First-principles data

compound, space group, functional, result
Mg3CrRh4, P4/mmm, DFT-r2SCAN, mean Mg Bader volume 5.0 Å3; mean Cr Bader volume 10.7 Å3; mean Rh Bader volume 22.3 Å3
CsZnCmS3, Cmcm, r²SCAN+rVV10, mean Cs Bader volume 37.0 Å3; mean Zn Bader volume 13.1 Å3; mean atomic basin volume of curium from Bader analysis 19.2 Å3; mean S Bader volume 32.0 Å3
Ca4Au3Sn, Pmm2, DFT-r2SCAN, mean Ca Bader volume 15.0 Å3; mean Au Bader volume 36.6 Å3; mean Sn Bader volume 40.1 Å3
YMo2F11, Ibam, r²SCAN+U, mean Y Bader volume 11.8 Å3; mean Mo Bader volume 10.4 Å3; mean F Bader volume 13.7 Å3
La3Rh2Ir, C2/m, DFT-r2SCAN, mean La Bader volume 22.6 Å3; mean Rh Bader volume 26.2 Å3; mean Ir Bader volume 28.9 Å3
YScSbTe, R3m, r²SCAN+rVV10, mean Y Bader volume 18.4 Å3; mean Sc Bader volume 12.2 Å3; mean Sb Bader volume 39.2 Å3; mean Te Bader volume 39.9 Å3
SnO, Pbcm, r²SCAN+rVV10, mean Sn Bader volume 22.6 Å3; mean O Bader volume 12.9 Å3
Cu2Co3O8, P-1, r²SCAN+U, mean Cu Bader volume 7.9 Å3; mean Co Bader volume 6.9 Å3; mean O Bader volume 10.1 Å3
Zr3Ni2PtZn3, P-62m, DFT-r2SCAN, mean Zr Bader volume 14.3 Å3; mean Ni Bader volume 18.0 Å3; mean Pt Bader volume 21.9 Å3; mean Zn Bader volume 14.8 Å3
CuAgZn, P4/nmm, DFT-r2SCAN, mean Cu Bader volume 12.3 Å3; mean Ag Bader volume 17.5 Å3; mean Zn Bader volume 12.5 Å3
LuGa, Cmcm, DFT-r2SCAN, mean Lu Bader volume 17.1 Å3; mean Ga Bader volume 26.9 Å3
ordered Mg0.8Zn0.2Pd3, P4/mmm, DFT-r2SCAN, mean Mg Bader volume 5.3 Å3; mean Pd Bader volume 17.9 Å3; mean Zn Bader volume 11.2 Å3
Eu3AsSe2, Immm, r²SCAN+rVV10, mean Eu Bader volume 20.0 Å3; mean As Bader volume 36.8 Å3; mean Se Bader volume 34.9 Å3
RhPdAuSn, F-43m, DFT-r2SCAN, mean Rh Bader volume 16.4 Å3; mean Pd Bader volume 15.9 Å3; mean Au Bader volume 17.7 Å3; mean Sn Bader volume 15.7 Å3
In3GaBi, P21/m, r²SCAN+rVV10, mean In Bader volume 26.1 Å3; mean Ga Bader volume 20.7 Å3; mean Bi Bader volume 33.6 Å3
Ta14WSn, Cmmm, DFT-r2SCAN, mean Ta Bader volume 17.6 Å3; mean W Bader volume 20.6 Å3; mean Sn Bader volume 20.9 Å3
Mn2PtN, Pmmn, DFT-r2SCAN, mean Mn Bader volume 9.5 Å3; mean Pt Bader volume 19.3 Å3; mean N Bader volume 10.1 Å3
Ac3NiGa2O9, P-3m1, r²SCAN+U, mean Ni Bader volume 7.3 Å3; mean Ga Bader volume 6.5 Å3; mean Ac Bader volume 19.6 Å3; mean O Bader volume 11.5 Å3
Nd3Si2O8Cl, C2/c, DFT-r2SCAN, mean Nd Bader volume 16.3 Å3; mean Si Bader volume 2.7 Å3; mean O Bader volume 14.3 Å3; mean Cl Bader volume 28.5 Å3
AgNb3O8, Ibam, DFT-r2SCAN, mean Ag Bader volume 17.3 Å3; mean Nb Bader volume 8.9 Å3; mean O Bader volume 11.4 Å3
RbSmO2, R-3m, DFT-r2SCAN, mean Rb Bader volume 23.9 Å3; mean Sm Bader volume 16.0 Å3; mean O Bader volume 16.4 Å3
AgHg2GaF8, C2/m, DFT-r2SCAN, mean Ag Bader volume 20.8 Å3; mean Hg Bader volume 18.7 Å3; mean Ga Bader volume 6.5 Å3; mean F Bader volume 14.0 Å3
Fe3Cr2Si3O12, Cc, r²SCAN+U, mean Fe Bader volume 9.8 Å3; mean Cr Bader volume 7.4 Å3; mean Si Bader volume 2.8 Å3; mean O Bader volume 12.3 Å3
MoCrAs2, Imm2, DFT-r2SCAN, mean Mo Bader volume 15.5 Å3; mean Cr Bader volume 10.9 Å3; mean As Bader volume 18.5 Å3